Simulation summary

elementary step *IrF6 + *AlH3 → *IrF5 + *AlH3F on the Ir(111) surface by RPBE//rev-vdW-DF2 (remark: a bond is so stretched that an adsorbate may be little more than its pieces; the barrier may be far too high, as the path may not begin at the reactant's lowest pose) => E_act vs. separately adsorbed reactants 0.91 eV
pair of neutral Ge and Zr atoms in vacuum, lowest electronic state found, relative to the separated-atom limit by scalar-relativistic PBE0 (remark: not checked against measurements) => interaction potential at an internuclear distance of 0.7 Å 609.3 eV, interaction potential at an internuclear distance of 0.8 Å 364.7 eV, interaction potential at an internuclear distance of 0.9 Å 229.9 eV, interaction potential at an internuclear distance of 1 Å 148.9 eV, interaction potential at an internuclear distance of 1.1 Å 97.24 eV, interaction potential at an internuclear distance of 1.2 Å 63.54 eV
bixbyite indium oxide in #206, zinc atom occupying an indium lattice site adjacent to interstitial hydrogen (Zn_In–H_i), charge +1, spin 1/2, on the In site with 6 O at a mean 2.19 Å, about C1 symmetry, nucleus: Zn with 4 O at 1.97 to 2.12 Å, part of the defect, 2.61 Å from the atom with the most spin by HSE06 => zinc-67 nuclear quadrupole coupling constant (NQCC) -10.5 MHz, asymmetry parameter η 0.45, N↑ − N↓ in the atom's Voronoi cell 0.002 electrons, spin-up minus spin-down s occupation in the atom's PAW sphere -0.005 electrons, N_p↑ − N_p↓ in the atom's PAW sphere -0.005 electrons, atomic d spin population ρ_d (PAW sphere) 0.013 electrons
Hf5NiSn3 in P63/mcm, r2SCAN structure by LAK + Boltzmann transport with a constant relaxation time (remark: the same calculation in r2SCAN missed its lab check on Hall coefficients for a constant mean free path; a component's sign depends on the scattering that is assumed; so anisotropic that a polycrystal's value can lie far from the mean) => normal Hall coefficient at 295 K (low field along a, negative for n-type conduction) -1.90 ×10⁻¹⁰ m³/C, ordinary weak-field Hall coefficient at 295 K with the field along the c axis (negative for electron-like carriers) -4.67 ×10⁻¹⁰ m³/C, orientation-averaged normal Hall coefficient at 295 K (low field, negative for n-type conduction) -2.83 ×10⁻¹⁰ m³/C